DFT results

Compound; Space group; System; Functional; Small-strain longitudinal modulus [GPa]
iridium (Ir); Fm-3m; strained along the (111) plane normal, no lateral cell relaxation; r²SCAN; 750
lithium tantalate (LiTaO3); R3c; LiNbO3-type phase, uniaxially strained normal to (10-10), no Poisson relaxation; r²SCAN; 248